formula	space group	method	phonon free energy at 50 K [meV per atom]	phonon free energy at 100 K [meV per atom]	phonon free energy at 200 K [meV per atom]	phonon free energy at 298 K [meV per atom]	phonon free energy at 600 K [meV per atom]	phonon free energy at 1000 K [meV per atom]
Dy$_6$FeTe$_2$	P$\bar{6}$2m	r2SCAN+rVV10	17	10	-19	-61	-232	-519
RbLiHfS$_3$	Cmcm	DFT-r2SCAN	40	36	19	-9	-133	-356
CuInSe$_2$	I$\bar{4}$2m	r2SCAN+rVV10	24	17	-10	-47	-206	-477
HgCr2S4	Fd-3m	DFT-r2SCAN	43	40	25	1	-113	-323
NbP$_2$O$_7$	P2$_1$	DFT-r2SCAN	96	94	87	73	2	-144
Sr$_2$LuNbO$_6$ double perovskite	-	DFT-r2SCAN	55	53	41	21	-80	-271
Ba$_2$Gd$_2$Si$_4$O$_{13}$	C2/c	DFT-r2SCAN	80	78	69	53	-30	-193
CuSbO3F	P-1	DFT-r2SCAN	66	64	54	37	-52	-225